First-principles data

Calculations on orthorhombic VWNb2S8 (space group Pmm2) with HSE06+D3(BJ) (remark: doubtful: a missing or small moment may come from starting with too little spin, or none) yield an electronic density of states near the Fermi level (within about 0.4 eV) of 0.434 states/eV per atom.
With sX-LDA, we obtain for the (10-10) surface of KBiS2 (space group P-3m1) (14.0 Å film) a conduction band minimum below the vacuum level of 3.68 eV.
With r2SCAN meta-GGA, we obtain for MgNbPd6 (space group P4/mmm) a lattice parameter a of 3.946 Å and a lattice parameter c of 7.820 Å.
With HSEsol, we obtain for a (110)-oriented monoclinic CuYSi3 surface (space group P2/m) (slab thickness = 8.4 Å) a computed band gap Eg of 0.00 eV.